Calculated properties

Within r2SCAN+SOC, Pb₄CdS₂Se₃ (space group Imm2, #44) (remark: doubtful: it includes the strain energy of another functional's geometry) is found to have a formation energy from the elements of -0.40 eV atom⁻¹.

Pb₂ScLiO₆ (space group R3, #146) (under uniaxial strain of -0.8% in the [112̄0] direction) was studied in GGA-PBEsol (remark: without LO-TO splitting), where its highest optical phonon frequency at Γ equals 572 cm⁻¹.